Computed values

When the hexagonal CdS(11-20)/rhombohedral SrNiF6(10-10) interface is calculated with r2SCAN+rVV10, the work of separation per unit area is 0.565 J/m², the minimum interfacial distance is 2.29 Å and the potential step due to the interface dipole is -1.20 eV.

We ran r2SCAN meta-GGA on Ta3N in #20 and found that its net spin moment is 0.00 μB/atom.